DFT results

## (101)-oriented alpha-cristobalite SiO₂ with 4.9 surface NH₂ sites per nm², band of the wag of NH2 bonded to Hf and Si (the lower in wavenumber of 2 such; one mode per cell) at the reacting site after the step N-H* + HfCl4 → N-HfCl3* + HCl, 1.6 nm² cell
PBEsol results
remark: not checked against measurements; one of several forms of this termination; the product may have lower forms
infrared intensity I_⊥ (per cell, field perpendicular to the surface plane): 2.9 km/mol

## pre-fluorinated wurtzite ZnO(101̄0) (rearranged, F-bearing) that has lost 0.7 O/nm² and gained 2 F in place of each lost atom, 1.34 nm² cell
r2SCAN+rVV10 results
remark: a rebuilt layer, which a real surface needn't reach; from a provisional projection
avg. ICOHP of intact Zn–F/Zn–O back bonds, before modification, surface Zn binding 1 added F: -1.65 eV
average ICOHP of intact back bonds to F and O after modification, for surface Zn bonded to 1 added F: -1.79 eV

## gaseous Sn(SiH3), name: (silyl)tin
PBE0-D3(BJ)//ωB97X-D3(BJ) results
remark: not checked against measurements
ionisation energy (vertical): 7.25 eV
ionization energy (adiabatic): 7.16 eV
VEA: 1.49 eV
adiabatic electron affinity E_ea: 1.59 eV
anion VDE: 1.64 eV

## gaseous Zr(OH)
ωB97M-V//PBE0-D3(BJ) results
energy of the quartet relative to the doublet: 31.4 kJ/mol

## a-HfO₂ slab with 6.7 surface OH per nm², pentanenitrile adsorbed, 1.19 nm² cell
optB88-vdW//r2SCAN+rVV10 results
remark: not checked against measurements; one patch of a glass that a learned potential made
molecular adsorption energy, E(surface + molecule) − E(surface) − E(molecule): -1.19 eV

## V_O defect in amorphous In-Ga-Zn oxide, In/Ga/Zn = 2/1/2, 161-atom sample no. 5
HSE06 (relaxed in HSE06) + transition-state theory with r2SCAN prefactors results
remark: a learned potential made the glass; not checked against measurements; corrected for the glass's own relaxation
log10 of the defect diffusion coefficient in cm²/s for charge state +2 at 100 °C: -21.9
log10 of the defect diffusion coefficient in cm²/s for charge state +2 at 200 °C: -17.9
log10 of the defect diffusion coefficient in cm²/s for charge state +2 at 300 °C: -15.3
log10 of the defect diffusion coefficient in cm²/s for charge state +2 at 400 °C: -13.4

## tetragonal (P42/nmc) ZrO₂ co-doped with 6.25 at.% Al and 6.25 at.% Ta (cation basis), clamped to the polar phase's (001) plane at -2% biaxial strain, in its own lowest orientation, one quasi-random Zr28Al2Ta2O64 cell
r2SCAN+rVV10 results
remark: the tetragonal cell is distorted, and is tetragonal only on average
average volume per cation: 32.51 Å^3
σ_in-plane, mean (+ tensile, − compressive): -8.9 GPa

## aqueous-phase [Al(C₂H₃O₂)₃(H₂O)₃], octahedral, singlet, ligand bound by 3 carboxyl O; ligand, in any protonation state: acetate
ωB97M-V/SMD//B3LYP-D4 with 12 explicit outer waters results
sum of IAO charges on the outer-shell water molecules: 0.05 e

## the gas-phase dissociative ionization e⁻ + MoF2(NH2) → MoF2 + NH2⁺ + 2 e⁻
ωB97M-V//ωB97X-D3(BJ) results
remark: not checked against measurements
reaction threshold energy from thermochemistry at 0 K: 14.86 eV

## perovskite CaTiO3, (001) film at -3% biaxial strain, space group Pm, pseudocubic axes a ≤ b
PBEsol on r2SCAN+rVV10 geometries results
remark: this method missed its lab check
a-axis high-frequency permittivity ε_∞: 6.13
ε_∞ along b: 6.12
optical-frequency dielectric constant for E ∥ c: 5.59

## cyclo[CH2CH2CH2CHCH] adsorbed on Si/Ti-terminated C54-TiSi2(131) (axes a < b < c)
optB88-vdW//rev-vdW-DF2 results
remark: the same calculation in rev-vdW-DF2 missed its lab check
E_ads (negative if bound): -1.26 eV
formation energy relative to CH₄(g) and H₂(g): 3.54 eV

## the gas-phase ligand exchange Pt(MeCp)(CH3)3 + SiH2Cl2 → PtH(MeCp)(CH3)2 + SiHCl2CH3
ωB97X-D3(BJ) results
length of the reacting Pt–C bond in the first reactant: 2.05 angstrom
Mayer's bond order for the reacting platinum-carbon bond in the first-listed reactant: 0.95
Hirshfeld charge of Pt in the first reactant: 0.49 e
Si–H interatomic distance for the bond undergoing reaction in the second reactant: 1.47 angstrom
Mayer bond order of the reacting Si-H bond in the second reactant: 0.94
Hirshfeld charge at the Si center of the second reactant: 0.35 e

## bare Cu(111), reaction [C4H9S]* + Ru(tmm)(CO)3 → [C4H9S]Ru(tmm)(CO)2* + CO (Ru(tmm)(CO)3 = tricarbonyl(trimethylenemethane)ruthenium) at a full inhibitor layer of butanethiol (bound by BuSH → C4H9S* + ½ H2; 6.1 per nm²), 1.48 nm² cell, gas at 10 Pa
transition-state theory on rev-vdW-DF2//r2SCAN+rVV10 results
remark: not checked against measurements; from a constrained structure, not a true saddle; with estimated vibrations
log10 of the rate constant from the adsorbed state in s⁻¹ at 250 °C: -60.9

## CCHCH2CHCCH2CH2CHO adsorbed on Ir(111)
rev-vdW-DF2 results
remark: this method missed its lab check
reaction energy to form it from the gases CH₄, H₂O and H₂: 6.50 eV

## TiF4 adsorbed on bare monoclinic ZrO2(-111), coverage 0.75 per nm², intact
r2SCAN+rVV10 results
remark: not checked against measurements
adsorption energy E_ads (negative = exothermic): -2.97 eV

## Nb on W's site in free-standing monolayer WS2 (2H) under 2% biaxial compression
HSE06 results
remark: such sites, shapes and spins missed their lab check
total spin moment, charge state 0: 1 μ_B
separation between the Nb atom and its closest neighbour, S, for q = 0: 2.43 angstrom
Bader charge of the Nb atom in charge state 0: 1.66 e
total spin moment, charge state -1: 0.0 μ_B
separation between the Nb atom and its closest neighbour, S, for q = -1: 2.42 angstrom
Bader charge of the Nb atom in charge state -1: 1.65 e

## tetragonal (P42/nmc) HfO2 with Al on 6.25% of the cation sites, Sc on 6.25% of the cation sites and compensating vacancies on 3.12% of the O sites, stress-free, one quasi-random Hf28Al2Sc2O62 cell
r2SCAN+rVV10 results
remark: the tetragonal cell is distorted, and is tetragonal only on average
average volume per cation: 32.72 Å^3

## the reaction NH2* + O* → NH* + OH* on Al-terminated RuAl(100)
rev-vdW-DF2 results
remark: this method missed its lab check; a lower minimum lies just before the saddle
transition-state energy relative to the separately adsorbed reactants: 0.63 eV

## isolated Cl⁰–Rh⁰ atom pair, lowest electronic state found, relative to the separate atoms
scalar-relativistic CCSD(T) results
remark: not checked against measurements
energy relative to the separated atoms at R = 0.7 Å: 481.9 eV
energy relative to the separated atoms at R = 0.8 Å: 290.9 eV
energy relative to the separated atoms at R = 0.9 Å: 173.0 eV
energy relative to the separated atoms at R = 1 Å: 104.6 eV
energy relative to the separated atoms at R = 1.1 Å: 64.10 eV
energy relative to the separated atoms at R = 1.2 Å: 39.25 eV

## bare NiSi(010), in the setting Pnma, whose b is the shortest axis, C atom (bonded to O, and to Ni of the surface) of intact adsorbed CO, coverage 0.89 per nm²
r2SCAN ΔSCF on r2SCAN+rVV10 geometries results
remark: its lab check passed, but had no case like this; the thin slab distorts; the surface is metastable, as it has a lower form
E_B(C 1s) (E_F = 0, calibrated to one experimental line): 286.21 eV

## bare Co(0001), surface Co atom (bonded to 9 Co, and to Mo of the adsorbate; 0.1 Å below the adsorbate-free surface's top heavy atom) beside intact adsorbed MoO2Cl2, coverage 1.19 per nm²
PBEsol ΔSCF on r2SCAN+rVV10 geometries results
remark: its lab check passed, but had no case like this; partly dissociated, with a bond stretched by over 18%; its calibration, in a metal, may not carry over; at best metastable, as a reacted form is lower; about the mean of a spin-split line
E_B(Co 2p3/2) (E_F = 0, calibrated to one experimental line): 778.32 eV

## isolated Ru⁰–Hg⁰ atom pair, lowest electronic state found, spin-unrestricted
scalar-relativistic CCSD(T) results
remark: unlike r2SCAN's
net unpaired electron count at an internuclear distance of 1.4 Å: 0.00
net unpaired electron count at an internuclear distance of 1.5 Å: 0.00
net unpaired electron count at an internuclear distance of 1.6 Å: 0.00
net unpaired electron count at an internuclear distance of 2.2 Å: 2

## Si₅₂N₅₆H₁₆ supercell representing Si-rich amorphous SiN:H with 13 at% H, reaction Si-Si + HF → Si-F + H-Si of one molecule with one Si-Si bond, at one 2.41 Å bond picked as typical, with the attacked Si bonded to 1 H, 2 N and 1 Si, and the leaving Si to 3 N and 1 Si at angles of 107°, 110° and 111° to the bond
PBE0-D3(BJ) on r2SCAN+rVV10 geometries results
remark: the same calculation in r2SCAN+rVV10 missed its lab check on reaction energies; the glass is a bond-switching model
reaction energy relative to the gas-phase molecule and the pristine glass (negative = exothermic): -0.92 eV

## clean W(110) surface, reaction Ru(tmm)(CO)3 → C7H5O3Ru* + H* (by C-H scission; Ru(tmm)(CO)3 = tricarbonyl(trimethylenemethane)ruthenium) at a full inhibitor layer of aniline (bound by aniline → C6H6N* + ½ H2; 2.0 per nm²), 1.48 nm² cell, gas at 10 Pa
transition-state theory on optB88-vdW//r2SCAN+rVV10 results
remark: not checked against measurements; no path to this product was searched; with estimated vibrations
log10 of the backward rate constant (s⁻¹) at 250 °C: 4.9

## low-density amorphous structure of InGaZnO₄ at 5.53 grams per cubic centimetre, O atom (bonded to 1 In, 1 Ga and 2 Zn; 3.82 Å from the defect) at interstitial H (charge -1; as H on metal; nearest metals Zn at 1.7 Å, Zn at 1.9 Å, Zn at 2.1 Å, Ga at 2.7 Å and Zn at 2.7 Å)
r²SCAN results
remark: not checked against measurements; a learned potential made the glass; usually not the lowest form at this charge; without the cell's charged background, about 0.2 eV higher per unit of positive charge; with the core hole its sign may differ
O 1s XPS binding energy shift (initial-state approximation) referenced to the mean of all O sites in the defect-free film: -0.21 eV
initial-state chemical shift of the O 1s XPS binding energy from the same atom's defect-free value: -0.17 eV

## Rh in Fm3̄m, no. 225, unsupported 0.66-nm-thick nanosheet with (111) faces, made, 3 atomic layers, with 8 O atoms/nm² adsorbed in an ordered layer on the top face, 300 K, current along [1-21]
r²SCAN results
remark: not checked against measurements; magnetic here, unlike the bulk, perhaps spuriously; functionals differ widely on its moments
ballistic-limit G/W: 12.3 G₀/nm
Sharvin conductance per unit area: 1.45 ×10¹⁵ S/m²
ballistic G/A as a fraction of the bulk value: 0.626
conductivity normalised by its bulk value at the same constant τ: 0.416
majority-spin fraction of the ballistic conductance: 49 %
ballistic conductance relative to the clean film along the same crystal direction: 0.716

## transition state in the aqueous cleavage of the Si-O bond of Si(CH3)3-OSiH3 (a cluster model of a low-k organosilicate) by H2SO4, 3 further explicit waters, etchant at 1 mol/L, its parts already together, direct path with no adduct; at this point: Si-O forms, Si-O breaks and 2 H transfers
B3LYP-D4/C-PCM results
d(Si–O) for the bond to the leaving group: 1.996 angstrom
unsigned wavenumber of the imaginary mode: 106 1/cm
interatomic distance r(Si-O) for the developing bond: 2.145 angstrom
∠(incoming group···central atom–leaving group): 178 deg

## thermal ALD of Ru on Ru(0001) from Ru(PhEt)(chd), then HI, then H2, doses: 10 Pa for 2 s then 100 Pa for 10 s then 100 Pa for 10 s, with 5 s purges, PhEt: ethylbenzene, chd: 1,3-cyclohexadiene
a mean-field microkinetic model on RPBE//rev-vdW-DF2 (worse than guessing on published processes) results
remark: this model missed its lab check; the model has no sink for the precursor's carbon, so any that stays limits growth; no growth of Ru; that may be false, as this functional puts deposition too far uphill
net growth per cycle of ruthenium at a deposition temperature of 100 °C: 0.00 atoms/nm²
net growth per cycle of ruthenium at a deposition temperature of 200 °C: 0.00 atoms/nm²
net growth per cycle of ruthenium at a deposition temperature of 300 °C: 0.00 atoms/nm²
net growth per cycle of ruthenium at a deposition temperature of 400 °C: 0.00 atoms/nm²

## non-polar orthorhombic HfO₂ (space group Pbcn) doped with 6.25 cat.% Ce, clamped to the polar phase's (001) plane at -3% biaxial strain, in its own lowest orientation, one quasi-random Hf30Ce2O64 cell
r2SCAN+rVV10 results
remark: not checked against measurements
relative energy with respect to the ferroelectric Pca2_1 film: -1.5 meV per formula unit

## gaseous Ta(OH)⁻, quartet, anion of: hydroxotantalum
ωB97X-D3(BJ) results
ZPE: 0.302 eV

## 4H-SiC in P6₃mc, no. 186, Rh replacing Si (Rh_Si), 4H polytype, hexagonal (h) Si site, charge +1, no free-carrier scattering, averaged over directions
PBEsol (partly with r2SCAN force constants) + T-matrix and Boltzmann transport results
remark: the same calculation in r2SCAN missed its lab check on dopants that give free carriers; the defect's scattering is probably a little low; from a small supercell, whose images affect the defect strongly
lattice thermal conductivity κ_L (300 K, 1e17 defects/cm³): 419 W/(m K)
phonon heat conductivity for 1 × 10¹⁸ defects per cubic centimetre at 300 K: 386 W/(m K)
lattice thermal conductivity κ_l (300 K, 1e19 defects/cm³): 299 W/(m K)
phononic thermal conductivity at 300 K with 1 × 10²⁰ defects per cubic centimeter: 162 W/(m K)

## beta-Si3N4 in P63/m, B on Si's site next to C on Si's site, charge 0, spin 1/2, about C1 symmetry, nucleus: Si with 4 N at 1.72 to 1.73 Å, 1.72 Å from the atom with the most spin, the higher in isotropic coupling's size of 2 such
r2SCAN on HSE06 geometries results
remark: the isotropic part lacks core polarization
Si-29 contact hyperfine constant: 32.5 MHz
anisotropic ²⁹Si hyperfine constant b (A∥ = a + 2b): 0.47 MHz